First-principles data

Compound & Symmetry & Case & Functional & Remark & Smallest-magnitude principal value of the ⁶⁹Ga hyperfine tensor [MHz] & Intermediate-magnitude principal value of the ⁶⁹Ga hyperfine tensor [MHz] & Largest-magnitude principal value of the ⁶⁹Ga hyperfine tensor [MHz] \\
\hline
wurtzite GaN & P63mc & Cd on Ga's site next to Cd on Ga's site, charge +1, spin 3/2, about C1 symmetry, nucleus: Ga with 4 N at 1.94 Å, 5.18 Å from the atom with the most spin & HSE06 & the isotropic part lacks core polarization & -30.2 & -32.0 & -32.1 \\
monoclinic gallium oxide & - & complex of substitutional nitrogen on the oxygen site and substitutional magnesium on the gallium site, charge +3, spin 1/2, on the O site with 3 Ga at a mean 1.91 Å and the Ga site with 6 O at a mean 2.00 Å, about C1 symmetry, nucleus: Ga with 6 O at 1.89 to 2.25 Å, 3.01 Å from the atom with the most spin & HSE06 & the isotropic part lacks core polarization & 6.45 & 6.48 & 9.48 \\
wurtzite AlN & P63mc & Ga on Al's site next to a vacancy of Al, charge -1, spin 1, about C1 symmetry, nucleus: Ga with 4 N at 1.91 to 1.95 Å, part of the defect, 3.78 Å from the atom with the most spin & HSE06 & the isotropic part lacks core polarization & -42.0 & -46.4 & -47.6 \\